First-principles data

compound & symmetry & system & method & remark & result \\
\hline
Ti4NbN5 & C2/m & +2% biaxial strain in the (010) plane & DFT (LDA) & - & electronic DOS in a window of about ±0.2 eV centered on the Fermi energy 0.446 states/eV per atom \\
AuSn2Sb2 & Aea2 & +1% biaxial strain in the (001) plane & optB88-vdW & doubtful & electronic DOS in a window of about ±0.2 eV centered on the Fermi energy 0.485 states/eV per atom \\
MoRu$_2$Al & Fm-3m, no. 225 & - & DFT-PBEsol & - & electronic DOS in a window of about ±0.2 eV centered on the Fermi energy 0.906 states/eV per atom; mean magnitude of the group velocity on the Fermi surface 2.549 10⁵ m/s; polycrystalline shear modulus in the Voigt-Reuss-Hill approximation 96.50 GPa; polycrystalline Young's modulus (Hill) 258.2 GPa; second-order elastic constant C$_{11}$ 359.2 GPa; second-order elastic constant C$_{12}$ 218.7 GPa \\
FeCo$_9$ & P-6m2, no. 187 & uniaxially strained by +4.5% along [1-100] & DFT-PBE & - & electronic DOS in a window of about ±0.2 eV centered on the Fermi energy 0.969 states/eV per atom; spin polarization near the Fermi level -65.44 %; maximum local spin moment 2.459 μB; elastic strain energy 12.89 meV atom⁻¹; uniaxial stress (+ tensile, − compressive) 8.643 GPa \\